Within WC, a sheet of monoclinic HfZrS3Se (#12) (1 layer) (remark: doubtful: it includes the strain energy of another functional's geometry) is found to have an energy of formation of -1.53 eV per atom.

monoclinic MgCd3S2Te2 (#8) was studied in SCAN+rVV10 (remark: doubtful: it includes the strain energy of another functional's geometry), where its energy of formation equals -0.78 eV per atom.

trigonal Sn2AgAu3In2Bi2 (#156) was studied in PBEsol, where its energy of formation equals 0.01 eV per atom.

Within r²SCAN, orthorhombic Hf5Zr3In2Bi2 (#44) is found to have an energy of formation of -0.23 eV per atom.

Within LDA, rhombohedral IrPt2AgO6 (#146) (remark: doubtful: it includes the strain energy of another functional's geometry) is found to have an energy of formation of -0.65 eV per atom.

Within MS2, rhombohedral GaBiTe2 (#166) (remark: doubtful: it includes the strain energy of another functional's geometry) is found to have an energy of formation of -0.17 eV per atom.

cubic IrNiCuAl (#216) was studied in PET-OMat-S (machine-learned potential), where its energy of formation equals -0.39 eV per atom.

Within r²SCAN+SOC, monoclinic Pt2ZnAu (#15) is found to have an energy of formation of -0.21 eV per atom.

Within PBEsol, trigonal NaLiCa2In2F12 (#143) is found to have an energy of formation of -3.06 eV per atom.

Within HSE06, tetragonal MgNb2Ir2 (#127) (remark: doubtful: it includes the strain energy of another functional's geometry) is found to have an energy of formation of -0.52 eV per atom.

tetragonal BaCa3Pd (#107) was studied in SCAN+rVV10 (remark: doubtful: it includes the strain energy of another functional's geometry), where its energy of formation equals -0.33 eV per atom.

trigonal TlGeSbBr6 (#149) was studied in N12 (remark: doubtful: it includes the strain energy of another functional's geometry), where its energy of formation equals -0.66 eV per atom.

Within PBEsol, orthorhombic Pt5In2 (#66) is found to have an energy of formation of -0.35 eV per atom.

Within r²SCAN, double perovskite Ba2CoWO6 is found to have an energy of formation of -2.62 eV per atom.

Within WC, Mg2CdHgTe4 (I-4) is found to have an energy of formation of -0.52 eV per atom.

Within r²SCAN, orthorhombic LaGa2Al4 (#65) is found to have an energy of formation of -0.32 eV per atom.

orthorhombic Zr6AlGaSe2 (#38) was studied in PBEsol, where its energy of formation equals -0.74 eV per atom.

monoclinic Po6Bi5AsSe3 (#8) was studied in PET-MAD-S 1.6+D3(BJ) (machine-learned potential), where its energy of formation equals -0.20 eV per atom.

Within PET-OMAD-S (machine-learned potential), monoclinic Ba4CuAu2Zn (#8) is found to have an energy of formation of -0.34 eV per atom.

Within rVV10, monoclinic TaW2S4Se2 (#8) is found to have an energy of formation of -0.83 eV per atom.

Within MACE-MPA-0 (machine-learned potential), tetragonal VFe8 (#139) is found to have an energy of formation of -0.04 eV per atom.

Within rMS-RPBEl, orthorhombic Zn5Se2Te3 (#44) (remark: doubtful: it includes the strain energy of another functional's geometry) is found to have an energy of formation of -0.49 eV per atom.

Within rVV10, a sheet of monoclinic Hf3Se4Te2 (#12) (1 layer) is found to have an energy of formation of -0.99 eV per atom.

trigonal TaTi2SiC4 (#156) was studied in PBEsol, where its energy of formation equals -0.08 eV per atom.